Simulation summary

[PBE] Nb2FeNiS2 (space group Pm), antimony substitutional on niobium (Sb_Nb) (site 2 of 2), x_Sb = 12.5% (remark: doubtful): electronic density of states near the Fermi level (within about 0.4 eV) = 0.513 states/eV per atom
[PBEsol] β-W-type Nb3In: electronic density of states near the Fermi level (within about 0.4 eV) = 1.321 states/eV per atom
[revPBE] B8N7P (space group Pm), silicon substitutional on boron (Si_B) (site 6 of 8), x_Si = 6.25%: electronic density of states near the Fermi level (within about 0.4 eV) = 0.056 states/eV per atom
[revTPSS] PdIrGe (space group Pm): electronic density of states near the Fermi level (within about 0.4 eV) = 0.588 states/eV per atom
[PBE] ordered Zr0.25Ti0.75 (space group Imm2): electronic density of states near the Fermi level (within about 0.4 eV) = 1.320 states/eV per atom, direction-averaged Drude plasma frequency = 3.498 eV, directionally averaged resistivity–mean free path product = 12.70 10⁻¹⁶ Ω m², ΔE_mix vs. P63/mmc Zr and P63/mmc Ti = 51.57 meV/atom
[SCAN] PdNi (space group R-3m), zinc substitutional on nickel (Zn_Ni), 1/16 substitution: electronic density of states near the Fermi level (within about 0.4 eV) = 0.514 states/eV per atom, spin polarization near the Fermi level = -32.54 %, largest local magnetic moment (spin contribution) = 1.034 μ_B
[r2SCAN] CoBi (space group P63/mmc), neutral Bi vacancy, 32-atom cell: electronic density of states near the Fermi level (within about 0.4 eV) = 1.001 states/eV per atom
[r2SCAN+D4] LaAl6 (space group P4/nbm), barium substitutional on lanthanum (Ba_La), 1/4 substitution: electronic density of states near the Fermi level (within about 0.4 eV) = 0.273 states/eV per atom
[SCAN] CdO (space group Fm-3m), mercury substitutional on cadmium (Hg_Cd), 1/16 substitution: electronic density of states near the Fermi level (within about 0.4 eV) = 0.164 states/eV per atom
[TPSS] hexagonal VSi2: electronic density of states near the Fermi level (within about 0.4 eV) = 0.456 states/eV per atom
[PBE] NbPt2Si3 (space group Pmc21), zinc substitutional on silicon (Zn_Si) (next to 1 Nb, 5 Pt and 2 Si), 1/12 substitution: electronic density of states near the Fermi level (within about 0.4 eV) = 0.395 states/eV per atom
[PBE] Ti6SeS5 (space group P-6m2), neutral nitrogen interstitial (N_i), periodic cell with 36 atoms: electronic density of states near the Fermi level (within about 0.4 eV) = 0.589 states/eV per atom
[PBEsol] FeCo3 (space group P4/mmm): electronic density of states near the Fermi level (within about 0.4 eV) = 1.167 states/eV per atom, spin polarization near the Fermi level = -40.81 %, largest local magnetic moment (spin contribution) = 2.421 μ_B
[r2SCAN+rVV10] NbMoS4 (space group Cm) (remark: doubtful): electronic density of states near the Fermi level (within about 0.4 eV) = 0.411 states/eV per atom
[PBEsol] A15 V3Si (space group Pm-3n), Mo substituting for V, 1 in 24: electronic density of states near the Fermi level (within about 0.4 eV) = 1.214 states/eV per atom
[PBE+D3(BJ)] WVS4 (space group P-6m2): electronic density of states near the Fermi level (within about 0.4 eV) = 0.294 states/eV per atom, spin polarization near the Fermi level = -19.35 %, largest local magnetic moment (spin contribution) = 0.694 μ_B
[r2SCAN] Hf4TaC5 (space group I4/m), chlorine substitutional on carbon (Cl_C) (next to 4 Hf and 2 Ta), x_Cl = 5%: electronic density of states near the Fermi level (within about 0.4 eV) = 0.170 states/eV per atom
[PW91] Nb5Si3 (space group Fmmm): electronic density of states near the Fermi level (within about 0.4 eV) = 0.417 states/eV per atom
[PBE] WTiSi2 (space group P-6m2): electronic density of states near the Fermi level (within about 0.4 eV) = 0.512 states/eV per atom
[PBEsol] Si2CGe (space group P-4m2), neutral lithium interstitial (Li_i), periodic cell with 32 atoms: electronic density of states near the Fermi level (within about 0.4 eV) = 0.194 states/eV per atom
[PBEsol] Ta3W4Mo (space group Pmm2), niobium substitutional on tantalum (Nb_Ta) (12-fold site), x_Nb = 16.7%: electronic density of states near the Fermi level (within about 0.4 eV) = 0.768 states/eV per atom
[r2SCAN] MoAlB MAB phase, neutral molybdenum-on-aluminum antisite defect (Mo_Al), periodic cell with 30 atoms: electronic density of states near the Fermi level (within about 0.4 eV) = 0.340 states/eV per atom
[PBEsol] Cu6SeS5 (space group P3m1), neutral vacancy on the copper sublattice (V_Cu) (site 1 of 6), periodic cell with 36 atoms: electronic density of states near the Fermi level (within about 0.4 eV) = 0.364 states/eV per atom
[PBEsol] LaRu2Si2 (space group I4/mmm): electronic density of states near the Fermi level (within about 0.4 eV) = 0.480 states/eV per atom